Simulation summary

| formula | case | functional | remark | average segregation energy per solute atom (reference: most stable site in bulk Mo, negative if bound) [eV] |
|---|---|---|---|---|
| O at the asymmetric 61.9° grain boundary (1 -5 5)/(-7 -1 1) (Σ17) in bcc Mo | minimum-energy arrangement found, solute density 5.64 atoms nm⁻² | RPBE | not checked against measurements; a lower structure may exist | -2.62 |